Calculated properties

Formula; Space group; System; Method; Remark; Result
3C-SiC; F-43m; Ba on C's site, charge +4, no free-carrier scattering, 1e20 defects/cm³; r2SCAN + T-matrix and Boltzmann transport; "this method missed its lab check on dopants that give free carriers; the defect's scattering is probably a little low"; "lattice thermal conductivity at 300 K (free paths limited by boundaries to 20 nm) 26.0 W/(m K); lattice thermal conductivity at 300 K (free paths limited by boundaries to 100 nm) 54.1 W/(m K); lattice thermal conductivity at 300 K (free paths limited by boundaries to 1000 nm) 89.4 W/(m K)"
B1 MgO; -; Ba substitutional on Mg (BaMg), neutral charge state; HSE06 (partly with r2SCAN force constants) + T-matrix and Boltzmann transport; the same calculation in r2SCAN missed its lab check; "lattice thermal conductivity at 300 K (1e17 defects/cm³) 54.8 W/(m K); lattice thermal conductivity at 300 K (1e18 defects/cm³) 54.2 W/(m K); lattice thermal conductivity at 300 K (1e19 defects/cm³) 50.3 W/(m K); lattice thermal conductivity at 300 K (1e20 defects/cm³) 34.2 W/(m K); lattice thermal conductivity at 300 K (1e21 defects/cm³) 12.9 W/(m K)"
rutile SnO2; P42/mnm; Fe substitutional on Sn (FeSn), orientation-averaged, defect charge +1, spin moment 3 μ_B, concentration 1·10²⁰ cm⁻³, neglecting scattering by free electrons and holes; r2SCAN + T-matrix and Boltzmann transport; "this method missed its lab check on dopants that give free carriers; the defect's scattering is probably a little low; leaves out scattering by the defect's spin or reorientation; the change in the bonds probably reaches beyond the atoms calculated"; lattice thermal conductivity at 300 K (with only the defect's force-constant change) 39.3 W/(m K)
zinc-blende AlP; -; C substitutional on Al (CAl), q = +1, defect density 1×10²⁰ cm⁻³, without phonon-carrier scattering; r2SCAN + T-matrix and Boltzmann transport; "this method missed its lab check on dopants that give free carriers; the defect's scattering is probably a little low"; lattice thermal conductivity at 300 K (with only the defect's force-constant change) 66.6 W/(m K)
w-AlN; -; Zn at an interstitial site (Zn_i), direction-averaged, q = +2, n_def = 1e20 cm⁻³, carrier-phonon scattering not included; r2SCAN + T-matrix and Boltzmann transport; "this method missed its lab check on dopants that give free carriers; the defect's scattering is probably a little low"; lattice thermal conductivity at 300 K (with only the defect's force-constant change, as if it had no mass) 174 W/(m K)
zinc-blende Ge0.5Si0.5; -; Pb substitutional on Ge (PbGe), ordered host, 1×10²⁰ defects per cm³ in charge state 0; HSE06 (partly with r2SCAN force constants) + T-matrix and Boltzmann transport; "the same calculation in r2SCAN missed its lab check; the real, disordered material conducts heat much less well"; "lattice thermal conductivity at 300 K (free paths limited by boundaries to 20 nm) 8.24 W/(m K); lattice thermal conductivity at 300 K (free paths limited by boundaries to 100 nm) 16.8 W/(m K); lattice thermal conductivity at 300 K (free paths limited by boundaries to 1000 nm) 27.0 W/(m K)"
wurtzite ZnO; P63mc; Ge substitutional on Zn (GeZn), q = +2, w/o free-carrier scattering, directional avg.; HSE06 (partly with r2SCAN force constants) + T-matrix and Boltzmann transport; "the same calculation in r2SCAN missed its lab check on dopants that give free carriers; the defect's scattering is probably a little low"; "lattice thermal conductivity at 300 K (1e17 defects/cm³) 54.1 W/(m K); lattice thermal conductivity at 300 K (1e18 defects/cm³) 54.0 W/(m K); lattice thermal conductivity at 300 K (1e19 defects/cm³) 52.3 W/(m K); lattice thermal conductivity at 300 K (1e20 defects/cm³) 41.9 W/(m K); lattice thermal conductivity at 300 K (1e21 defects/cm³) 21.0 W/(m K)"
monoclinic Ga2O3; -; F substitutional on O (FO), 3-coordinated O site shared by two Ga octahedra, 1×10²⁰ defects per cm³ with charge +1, phonon scattering by electrons and holes omitted, b axis shortest and a axis longest; PBEsol (partly with r2SCAN force constants) + T-matrix and Boltzmann transport; "the same calculation in r2SCAN missed its lab check on dopants that give free carriers; the defect's scattering is probably a little low"; "lattice thermal conductivity at 300 K (along a) 12.2 W/(m K); lattice thermal conductivity at 300 K (along b) 19.9 W/(m K); lattice thermal conductivity at 300 K (perpendicular to a and b) 15.9 W/(m K)"